{"compound": "Ti8N7", "space_group": "P4332", "method": "r²SCAN", "total magnetic moment per atom [μ_B/atom]": 0.00}
{"compound": "Be2AlSi2N5", "space_group": "P2_1, no. 4", "method": "r²SCAN", "average volume per atom [Å^3/atom]": 8.8}